Computed values

formula & space group & system & method & energy of cleavage [J m-2] \\
\hline
skippenite (Bi2Se2Te) & R-3m & sheet, 3 ML & LDA & 0.29 \\